Computed values

Formula  Symmetry  Functional  Highest principal refractive index at 450 nm
Pb2BiMgTiNbO9  P3c1  r²SCAN with the gap of HSE06, with independent particles  2.55
MgO₉Ti₄  P1̄  r²SCAN with the gap of HSE06, with independent particles  2.51